First-principles data

[EAM (force field)] orthorhombic ordered W0.5Mo0.5 (Cmmm), biaxially strained by -1.2% in the (001) plane: volume = 15.6 A^3/atom